Within DFT-r2SCAN, orthorhombic strontium vanadium nitride (Sr3VN3) in Cmcm is found to have a volume of 18.7 Å^3/atom.
VPt3Zn2 in P4/mmm was studied in DFT-r2SCAN, where its volume equals 14.3 Å^3/atom.